1. bcc Fe (Im-3m), W substituting for Fe, 1 in 32: r2SCAN+rVV10 substitution energy 0.50 eV
2. SrCa2ZnN (Pmmm), C substituting for N, 1 in 6: HSE06 substitution energy 3.26 eV